Simulation summary

Calculations on AgAuHg (Ama2) with r2SCAN+rVV10 yield an a-axis plasma frequency of 8.95 eV, an intraband plasma frequency for b-axis polarisation of 7.86 eV, a plasma frequency ω_p along c of 7.36 eV and a plasma frequency maximized over polarization directions of 8.95 eV.
Calculations on Ga4Sn (No. 166) with r2SCAN+rVV10 yield an a-axis plasma frequency of 11.01 eV, an intraband plasma frequency for b-axis polarisation of 11.01 eV, a plasma frequency ω_p along c of 8.80 eV and a plasma frequency maximized over polarization directions of 11.01 eV.
With r2SCAN+rVV10, we obtain for Po3Se4 (No. 15) an a-axis plasma frequency of 2.65 eV, an intraband plasma frequency for b-axis polarisation of 3.52 eV, a plasma frequency ω_p along c of 4.86 eV and a plasma frequency maximized over polarization directions of 4.94 eV.
With r2SCAN+rVV10, we obtain for Zr2S3 (No. 148) an a-axis plasma frequency of 3.51 eV, an intraband plasma frequency for b-axis polarisation of 3.51 eV, a plasma frequency ω_p along c of 1.53 eV and a plasma frequency maximized over polarization directions of 3.51 eV.
With r2SCAN+rVV10, we obtain for HfBeSi (No. 194) an a-axis plasma frequency of 2.81 eV, an intraband plasma frequency for b-axis polarisation of 2.81 eV, a plasma frequency ω_p along c of 2.84 eV and a plasma frequency maximized over polarization directions of 2.84 eV.
Calculations on GaSn2Si2 (No. 82) with r2SCAN+rVV10 yield an a-axis plasma frequency of 4.00 eV, an intraband plasma frequency for b-axis polarisation of 4.00 eV, a plasma frequency ω_p along c of 4.22 eV and a plasma frequency maximized over polarization directions of 4.22 eV.
Calculations on CsTi3Te3 (No. 176) with r2SCAN+rVV10 yield an a-axis plasma frequency of 0.53 eV, an intraband plasma frequency for b-axis polarisation of 0.53 eV, a plasma frequency ω_p along c of 1.91 eV, a highest plasma frequency ω_p in any direction of 1.91 eV and a ratio of the highest to the intermediate plasma energy ħω_p of 3.6.
Calculations on ZnGaAl2 (No. 123) with r2SCAN+rVV10 yield an a-axis plasma frequency of 11.75 eV, an intraband plasma frequency for b-axis polarisation of 11.75 eV, a plasma frequency ω_p along c of 12.12 eV and a plasma frequency maximized over polarization directions of 12.12 eV.
With r2SCAN+rVV10, we obtain for CuIn (P6/mmm) an a-axis plasma frequency of 6.29 eV, an intraband plasma frequency for b-axis polarisation of 6.29 eV, a plasma frequency ω_p along c of 7.14 eV and a plasma frequency maximized over polarization directions of 7.14 eV.
With r2SCAN+rVV10, we obtain for HgBS (No. 166) an a-axis plasma frequency of 4.38 eV, an intraband plasma frequency for b-axis polarisation of 4.38 eV, a plasma frequency ω_p along c of 0.96 eV and a plasma frequency maximized over polarization directions of 4.38 eV.
With r2SCAN+rVV10, we obtain for Hf2Te3 (R-3) an a-axis plasma frequency of 3.26 eV, an intraband plasma frequency for b-axis polarisation of 3.26 eV, a plasma frequency ω_p along c of 0.78 eV and a plasma frequency maximized over polarization directions of 3.26 eV.
With r2SCAN+rVV10, we obtain for BiSn2O6 (No. 136) an a-axis plasma frequency of 2.57 eV, an intraband plasma frequency for b-axis polarisation of 2.57 eV, a plasma frequency ω_p along c of 1.11 eV and a plasma frequency maximized over polarization directions of 2.57 eV.
With r2SCAN+rVV10, we obtain for MgHf3S6 (No. 141) an a-axis plasma frequency of 2.34 eV, an intraband plasma frequency for b-axis polarisation of 2.34 eV, a plasma frequency ω_p along c of 2.34 eV and a plasma frequency maximized over polarization directions of 2.34 eV.
Calculations on YReC2 (No. 194) with r2SCAN yield an a-axis plasma frequency of 3.22 eV, an intraband plasma frequency for b-axis polarisation of 3.22 eV and a plasma frequency ω_p along c of 0.30 eV.
With r2SCAN+rVV10, we obtain for CuHgZn (No. 74) an a-axis plasma frequency of 7.24 eV, an intraband plasma frequency for b-axis polarisation of 6.88 eV, a plasma frequency ω_p along c of 7.31 eV and a plasma frequency maximized over polarization directions of 7.31 eV.
With r2SCAN+rVV10, we obtain for GeSb2 (No. 164) an a-axis plasma frequency of 6.69 eV, an intraband plasma frequency for b-axis polarisation of 6.69 eV, a plasma frequency ω_p along c of 5.77 eV and a plasma frequency maximized over polarization directions of 6.69 eV.
With r2SCAN+rVV10, we obtain for SnBi3Sb6 (R3m) an a-axis plasma frequency of 3.28 eV, an intraband plasma frequency for b-axis polarisation of 3.28 eV, a plasma frequency ω_p along c of 2.61 eV and a plasma frequency maximized over polarization directions of 3.28 eV.
Calculations on Cs4Pd (No. 187) with r2SCAN+rVV10 yield an a-axis plasma frequency of 2.20 eV, an intraband plasma frequency for b-axis polarisation of 2.20 eV, a plasma frequency ω_p along c of 1.00 eV and a plasma frequency maximized over polarization directions of 2.20 eV.
With r2SCAN+rVV10, we obtain for HgCdGa (No. 107) an a-axis plasma frequency of 8.35 eV, an intraband plasma frequency for b-axis polarisation of 8.35 eV, a plasma frequency ω_p along c of 7.09 eV and a plasma frequency maximized over polarization directions of 8.35 eV.
Calculations on Cs3In5F12 (Im-3m) with r2SCAN+rVV10 yield an a-axis plasma frequency of 2.54 eV, an intraband plasma frequency for b-axis polarisation of 2.54 eV, a plasma frequency ω_p along c of 2.54 eV and a plasma frequency maximized over polarization directions of 2.54 eV.
With r2SCAN+rVV10, we obtain for CaZr3S6 (No. 12) an a-axis plasma frequency of 4.10 eV, an intraband plasma frequency for b-axis polarisation of 4.21 eV, a plasma frequency ω_p along c of 1.85 eV and a plasma frequency maximized over polarization directions of 4.21 eV.
Calculations on LuTe (No. 187) with r2SCAN+rVV10 yield an a-axis plasma frequency of 2.83 eV, an intraband plasma frequency for b-axis polarisation of 2.83 eV, a plasma frequency ω_p along c of 3.21 eV and a plasma frequency maximized over polarization directions of 3.21 eV.
Calculations on AgTe3 (No. 166) with r2SCAN+rVV10 yield an a-axis plasma frequency of 6.16 eV, an intraband plasma frequency for b-axis polarisation of 6.16 eV, a plasma frequency ω_p along c of 7.68 eV and a plasma frequency maximized over polarization directions of 7.68 eV.
With r2SCAN+rVV10, we obtain for Zn3In (No. 63) an a-axis plasma frequency of 7.07 eV, an intraband plasma frequency for b-axis polarisation of 9.10 eV, a plasma frequency ω_p along c of 8.87 eV and a plasma frequency maximized over polarization directions of 9.10 eV.